First-principles data

adlayer of N(CH$_3$)$_2$ on the Si-terminated (110) surface of Mo$_5$Si$_3$, slab cell with a surface area of 1.01 nm²; RPBE//rev-vdW-DF2 (remark: not checked against measurements; a forced packing, past saturation); coverage-dependent average formation energy per adsorbate, θ = 7.0 nm⁻², relative to CH$_4$, NH$_3$ and H$_2$ in the gas phase: 3.62 eV
NH overlayer on Cu(111), slab cell with a surface area of 0.9 nm²; rev-vdW-DF2 (remark: the surface itself rearranges; at best metastable in rev-vdW-DF2; may be far too high, as forms that rebuild the surface were set aside); E$_{form}$ per adsorbate (mean, 10.0 nm⁻², reference states NH$_3$(g), H$_2$(g)): 1.21 eV; E$_{form}$ per adsorbate (mean, 11.1 nm⁻², reference states NH$_3$(g), H$_2$(g)): 1.34 eV
N(CH$_3$)$_2$ on Ni-terminated delta-Ni$_2$Si(100), cell setting b < a < c, slab cell with a surface area of 1.05 nm²; r2SCAN+rVV10//rev-vdW-DF2 (remark: not checked against measurements; may be too high, as it was run without spin); coverage-dependent average formation energy per adsorbate, θ = 1.0 nm⁻², relative to CH$_4$, NH$_3$ and H$_2$ in the gas phase: 1.09 eV; coverage-dependent average formation energy per adsorbate, θ = 1.9 nm⁻², relative to CH$_4$, NH$_3$ and H$_2$ in the gas phase: 1.10 eV; coverage-dependent average formation energy per adsorbate, θ = 2.9 nm⁻², relative to CH$_4$, NH$_3$ and H$_2$ in the gas phase: 1.24 eV; coverage-dependent average formation energy per adsorbate, θ = 3.8 nm⁻², relative to CH$_4$, NH$_3$ and H$_2$ in the gas phase: 1.36 eV; coverage-dependent average formation energy per adsorbate, θ = 4.8 nm⁻², relative to CH$_4$, NH$_3$ and H$_2$ in the gas phase: 1.54 eV
adlayer of WCp on Si-terminated tetragonal WSi2(112), slab cell with a surface area of 1.24 nm²; RPBE//rev-vdW-DF2 (remark: not checked against measurements); adlayer formation energy per adsorbate at 0.8/nm², with bulk W, gaseous CH$_4$ and gaseous H$_2$ as reference states: 5.08 eV; adlayer formation energy per adsorbate at 1.6/nm², with bulk W, gaseous CH$_4$ and gaseous H$_2$ as reference states: 5.20 eV; adlayer formation energy per adsorbate at 2.4/nm², with bulk W, gaseous CH$_4$ and gaseous H$_2$ as reference states: 5.38 eV; adlayer formation energy per adsorbate at 3.2/nm², with bulk W, gaseous CH$_4$ and gaseous H$_2$ as reference states: 5.54 eV; adlayer formation energy per adsorbate at 4.0/nm², with bulk W, gaseous CH$_4$ and gaseous H$_2$ as reference states: 6.21 eV
an adlayer of atomic B on Mo(111), 1.2 nm² cell; rev-vdW-DF2 (remark: lies above a mixture of thinner and denser layers in rev-vdW-DF2); E$_{form}$ per adsorbate (mean, 3.3 nm⁻², reference states BH$_3$(g), H$_2$(g)): -1.76 eV; E$_{form}$ per adsorbate (mean, 4.2 nm⁻², reference states BH$_3$(g), H$_2$(g)): -1.77 eV; E$_{form}$ per adsorbate (mean, 5.8 nm⁻², reference states BH$_3$(g), H$_2$(g)): -1.71 eV
C5H4C2H5 adsorbate layer on the nickel (111) surface, slab cell with a surface area of 0.85 nm²; RPBE//rev-vdW-DF2 (remark: not checked against measurements; a forced packing, past saturation); E$_{form}$ per adsorbate (mean, 4.7 nm⁻², reference states CH$_4$(g), H$_2$(g)): 9.40 eV
an adlayer of SiF on Si-terminated Mo3Si(110), 1.35 nm² cell; rev-vdW-DF2 (remark: not checked against measurements; at best metastable in rev-vdW-DF2; a forced packing, past saturation); coverage-dependent average formation energy per adsorbate, θ = 14.0 nm⁻², relative to HF, SiH$_4$ and H$_2$ in the gas phase: -1.04 eV
an adlayer of atomic F on Al/Ni-terminated NiAl(110), 0.94 nm² cell; RPBE//rev-vdW-DF2 (remark: not checked against measurements; the surface itself rearranges; at best metastable in rev-vdW-DF2); mean formation energy per adsorbate at 12.8 per nm², against F$_2$(g): -3.52 eV
adlayer of RuCp on Ru(10-11), slab cell with a surface area of 1.59 nm²; rev-vdW-DF2 (remark: not checked against measurements); adlayer formation energy per adsorbate at 0.6/nm², with bulk Ru, gaseous CH$_4$ and gaseous H$_2$ as reference states: 4.28 eV; adlayer formation energy per adsorbate at 1.3/nm², with bulk Ru, gaseous CH$_4$ and gaseous H$_2$ as reference states: 4.30 eV; adlayer formation energy per adsorbate at 1.9/nm², with bulk Ru, gaseous CH$_4$ and gaseous H$_2$ as reference states: 4.35 eV; adlayer formation energy per adsorbate at 2.5/nm², with bulk Ru, gaseous CH$_4$ and gaseous H$_2$ as reference states: 4.37 eV; adlayer formation energy per adsorbate at 3.2/nm², with bulk Ru, gaseous CH$_4$ and gaseous H$_2$ as reference states: 4.49 eV; adlayer formation energy per adsorbate at 3.8/nm², with bulk Ru, gaseous CH$_4$ and gaseous H$_2$ as reference states: 4.57 eV
adlayer of Cp on Sc/Si-terminated ScSi(010) (axes c < a < b), slab cell with a surface area of 1.6 nm²; rev-vdW-DF2 (remark: not checked against measurements; at best metastable in rev-vdW-DF2; a forced packing, past saturation; lies above a mixture of thinner and denser layers in rev-vdW-DF2); E$_{form}$ per adsorbate (mean, 6.3 nm⁻², reference states CH$_4$(g), H$_2$(g)): 5.96 eV
Cl overlayer of adatoms on Al-terminated Al$_3$Ta(110), slab cell with a surface area of 1.4 nm²; optB88-vdW//rev-vdW-DF2 (remark: not checked against measurements; lies above a mixture of thinner and denser layers in rev-vdW-DF2); mean formation energy per adsorbate at 5.7 per nm², against Cl$_2$(g): -2.31 eV
CN(ads) on CoAl(110), mixed Al–Co termination, slab cell with a surface area of 0.91 nm²; r2SCAN+rVV10//rev-vdW-DF2 (remark: not checked against measurements; the slab's lower magnetic state isn't used); coverage-dependent average formation energy per adsorbate, θ = 1.1 nm⁻², relative to CH$_4$, NH$_3$ and H$_2$ in the gas phase: 1.74 eV; coverage-dependent average formation energy per adsorbate, θ = 2.2 nm⁻², relative to CH$_4$, NH$_3$ and H$_2$ in the gas phase: 1.70 eV; coverage-dependent average formation energy per adsorbate, θ = 3.3 nm⁻², relative to CH$_4$, NH$_3$ and H$_2$ in the gas phase: 1.68 eV; coverage-dependent average formation energy per adsorbate, θ = 4.4 nm⁻², relative to CH$_4$, NH$_3$ and H$_2$ in the gas phase: 1.63 eV; coverage-dependent average formation energy per adsorbate, θ = 5.5 nm⁻², relative to CH$_4$, NH$_3$ and H$_2$ in the gas phase: 1.83 eV